V2Pt9Ag (P4/mmm, No. 123), Ni substituting for Pt (site 1 of 4), 1 of 18 replaced by r2SCAN+rVV10 -> substitution energy 0.4 eV
LiNbO3-type ZnTiO3 (R3c), Ca substituting for Ti, 1 in 8 by DFT-HSE06 -> calculated widest gap near the Fermi level 3.622 eV, calculated gap between filled and empty levels 0.509 eV, net spin moment of the cell 2 μB, largest spin moment on one atom 0.284 μB [experimental value: undoped ZnTiO3 (R-3): band gap 3.06 eV]
Pd8AuSn2 (C2/m), (100) surface, 13.3 Å film by DFT (LDA) -> calculated band gap 0.0 eV
CdHg2Zn2Te5 (C2) by PET-OMAD-S (machine-learned potential) -> bulk modulus 43 GPa
SrPdIn4 (P21/m, No. 11), Au substituting for Pd, 1 of 4 replaced by rVV10 (remark: doubtful: it includes the strain energy of another functional's geometry) -> substitution energy 0.4 eV
Pb3Sn3Se2Te4 (P-1, No. 2) by DFT-HSE06 -> calculated widest gap near the Fermi level 0.457 eV, calculated gap between filled and empty levels 0.457 eV
Sr2Pt2Sn (C2/c) by SevenNet-l3i5 (machine-learned potential) -> shear modulus (Hill average) 20.17 GPa, Young's modulus (Hill average) 54.29 GPa, Poisson's ratio (Hill average) 0.346, longitudinal speed of sound in a polycrystal 3.114 km/s, transverse speed of sound in a polycrystal 1.512 km/s, elastic Debye temperature 171.3 K
Mg3Ga (R-3m, No. 166) by DFT-r2SCAN -> density of states within about 0.4 eV of the Fermi level 0.352 states/eV per atom
HfNb2CN2 (I4mm), (110) surface, 11.1 Å film by DFT-r2SCAN -> surface energy 1.5 J/m²
RuOsTe4 (P2/m, No. 10), neutral interstitial Os, supercell size: 24 atoms, reference: pure elements by DFT-r2SCAN -> defect formation energy 3.3 eV
Ba8ZnGa2 (P-1, No. 2), neutral H interstitial, supercell size: 33 atoms, reference: pure elements by DFT-HSE06 (remark: doubtful: it includes the strain energy of another functional's geometry) -> defect formation energy -0.8 eV
KLi2AcBi2 (P-3m1, No. 164) by DFT-HSE06 -> volume 32 Å³ per atom
Ge (germanium) (P-3m1, No. 164), substitutional Ir, 1 of 36 replaced by DFT-PBEsol -> calculated gap between filled and empty levels 0.000 eV
Ga2AlP2As (Pmm2, No. 25), neutral O interstitial, supercell size: 24 atoms, reference: pure elements by DFT-PBEsol -> defect formation energy -1.4 eV
ScMnNi3Cu3 (R3, No. 146) by DFT-r2SCAN -> volume 13 Å³ per atom
Co3Pd2Ni3 (P3m1, No. 156), Ag substituting for Ni (site 3 of 3), doped with 8.33% silver by DFT-PBEsol -> density of states within about 0.4 eV of the Fermi level 1.179 states/eV per atom, spin polarisation near the Fermi level -67.90 %, net spin moment of the cell 31.05 μB, largest spin moment on one atom 1.875 μB